Calculated properties

1. Sb in Cu at 380 °C and +0.2 GPa: our DFT code (LDA) (remark: positive pressure is hydrostatic tension) solute-vacancy binding energy Eb 0.595 eV, frequency prefactor 3.57 THz, activation energy Ea of the impurity diffusion coefficient 1.65 eV, common logarithm of the diffusion constant of the solute in cm²/sec -14.78
2. Sb in Ag at 405 °C and −0.5 GPa: our DFT code (LDA) (remark: positive pressure is hydrostatic tension) solute-vacancy binding energy Eb 0.399 eV, migration barrier for solute–vacancy exchange 0.546 eV, frequency prefactor 2.33 THz, common logarithm of the diffusion constant of the solute in cm²/sec -14.11
3. dilute solid solution of cadmium in copper held at 490 °C and −0.8 GPa: PBEsol (remark: positive pressure is hydrostatic tension) solute-vacancy binding energy Eb 0.199 eV, migration barrier for solute–vacancy exchange 0.451 eV, relaxation volume of the impurity atom 7.89 Å^3
4. iridium containing trace thallium at 720 °C: VASP (PBE) solute-vacancy binding energy Eb 0.525 eV, relaxation volume of the impurity atom 6.99 Å^3, frequency prefactor 2.01 THz, common logarithm of the diffusion constant of the solute in cm²/sec -18.62